Calculated properties

DFT (LDA) gives MgPbS2 (P4/mmm, no. 123) (remark: doubtful: it includes the strain energy of another functional's geometry) a PbS–MgS mixing energy (Fm-3m endmembers as reference) of 167.5 meV per atom.

DFT (LDA) predicts that Mg3PbS4 (Pm-3m, no. 221) (remark: doubtful: it includes the strain energy of another functional's geometry) has a PbS–MgS mixing energy (Fm-3m endmembers as reference) of 150.7 meV per atom.